First-principles data

MS-B86bl run on Ba2CuGeSi2 [Fmmm], neutral Ba vacancy (next to 2 Cu, 2 Ge and 8 Si), 24-atom cell, from the pure elements (remark: doubtful: it includes the strain energy of another functional's geometry) finished: formation energy = 3.2 eV
N12 run on La₃Cu₄P₄O₂ [I4/mmm], (101) surface, film 11.8 angstroms in thickness (remark: doubtful: it includes the strain energy of another functional's geometry) finished: surface energy = 1.1 J/m2
SCAN+rVV10 run on LiBaAlF₆ [P312] finished: mean electron effective mass = 0.60 m_e
EAM (force field) run on Au₃Ag₈ [C2/m] (remark: without LO-TO splitting) finished: highest zone-center phonon frequency = 168 cm-1